Computed values

Crystal; Symmetry; Theory; Gain of the lowest order found, collinear or not, over the try's own [meV per magnetic atom]; Gain of a non-collinear order with the crystal held [meV per magnetic atom]; Gain of a non-collinear order over the lowest collinear one [meV per magnetic atom]; Gain of a non-coplanar order over the lowest flat or collinear one [meV per magnetic atom]; Lead of the lowest order, collinear or not, over parallel spins [meV per magnetic atom]; Magnetisation with spins free to turn [T]
La2Cu3O6; Cmm2; r2SCAN+U+rVV10; 0.0; 0.0; 0.0; 0.0; 4; 0.00